DFT results

ordered Sc4Te1.5S2.5Se (space group P1) / r2SCAN / DOS near E_F (about ±0.4 eV): 0.466 states/eV per atom / E_mix (ref. Sc4Te4Se and Sc4S4Se, both C2/m): 36.80 meV per atom
SrMgAl2Si2 (space group P-3m1) / PBEsol / V/N: 20.1 Å3/atom
InGaSe2 (space group P-6m2), Mg substituting for Ga (next to 1 In and 3 Se), 1 in 12 / r2SCAN+rVV10 (remark: doubtful: it includes the strain energy of another functional's geometry) / substitutional energy: -0.26 eV
MgAsSe3 (space group R-3) / HSE06+D3 / calculated band-gap energy: 2.48 eV